Calculations on an O atom (bonded to 1 In, 1 Ga and 1 Zn; 3.89 Å from the defect) at interstitial H (charge -1; as a hydroxyl; nearest metals Zn at 2.4 Å, In at 2.7 Å, In at 2.8 Å, Zn at 2.9 Å and In at 2.9 Å) in a-InGaZnO<sub>4</sub> (low density, 4.75 g/cc) with DFT-r2SCAN (remark: such values missed their lab check; a learned potential made the glass; metals trap two of the electrons, and in HSE06 such forms are almost never as stable as charge +1; includes a lasting rearrangement of the glass) yield a ¹⁷O quadrupole coupling C_Q (eQV_zz/h) of 4.67 MHz and a quadrupole asymmetry parameter η of 0.37.